| Formula | Case | Functional | Remark | Harm. freq. [cm-1] |
|---|---|---|---|---|
| α-cristobalite SiO2(101) with 4.9 single silanols per nm² | band of the scissor of OH2 bonded to Y (one mode per cell) at the reacting site after the step Y-O-H* + HfCl4 → Y-O-HfCl3* + HCl (earlier: YCp3 binds at O-H and loses Cp as CpH, then H2O replaces the grafted group's Cp with OH, releasing CpH (twice)), 1.6 nm² cell | rev-vdW-DF2 | such values missed their lab check in r2SCAN+rVV10; one OH had gained or lost an atom beforehand, which the equation doesn't show; the product may have lower forms | 1603 |